## CaF2-type CoSi2, at 15 GPa
r2SCAN results
intrinsic resistivity at 300 K: 7 uOhm cm
experiment: CoSi2 (Fm-3m) at ambient pressure: resistivity = 15 μΩ cm (single crystal, 298 K, high residual resistivity from defects)